Simulation summary

rhombohedral GaLiNiCa (space group R3m, No. 160)
functional: r²SCAN
remark: doubtful
mean carrier speed at the Fermi energy: 4.649 10⁵ m/s

tetragonal Pt<sub>2</sub>W (space group I4/mmm, No. 139)
functional: SCAN
remark: doubtful
mean carrier speed at the Fermi energy: 3.055 10⁵ m/s

Ag2AuIn (space group R3m), on the lattice of Ag2ZnIn
functional: PBEsol
remark: doubtful
mean carrier speed at the Fermi energy: 10.34 10⁵ m/s

tetragonal GaTi<sub>2</sub>Hf (space group P4/mmm, No. 123)
functional: HSE06
remark: doubtful
mean carrier speed at the Fermi energy: 4.211 10⁵ m/s

tetragonal ZnScMg<sub>2</sub> (space group P4mm, No. 99)
functional: r2SCAN+SOC
remark: doubtful
mean carrier speed at the Fermi energy: 4.209 10⁵ m/s

rhombohedral CuNiSr<sub>2</sub> (space group R3m, No. 160)
functional: PBEsol
remark: doubtful
mean carrier speed at the Fermi energy: 3.720 10⁵ m/s

AgPdZn2 (space group P4/mmm)
functional: MS-B86bl
remark: doubtful
mean carrier speed at the Fermi energy: 10.14 10⁵ m/s

orthorhombic NiRuW<sub>2</sub> (space group Pmm2, No. 25)
functional: HSE06
mean carrier speed at the Fermi energy: 4.374 10⁵ m/s
Voigt–Reuss–Hill shear modulus: 99.08 GPa
VRH-averaged elastic modulus E: 268.8 GPa
ν (Hill average): 0.356
speed of sound (longitudinal, polycrystalline): 5.296 km s⁻¹
transverse acoustic velocity v<sub>T</sub> in polycrystalline form: 2.502 km s⁻¹